Simulation summary

| crystal | symmetry | theory | conduction-band density-of-states effective mass [m_0] | effective density of states at the conduction band edge at room temperature [cm⁻³] | spacing of the two lowest conduction bands in the spin channel of the CBM [eV] | hole effective mass [m_0] | hole DOS effective mass [m_0] | effective density of states in the valence band at room temperature [cm⁻³] |
|---|---|---|---|---|---|---|---|---|
| Rb₂LaPuO₆ | Fm-3m, cubic | r²SCAN | 23 | 2.8e+21 | 0.00 | 2.1 | 4.9 | 2.7e+20 |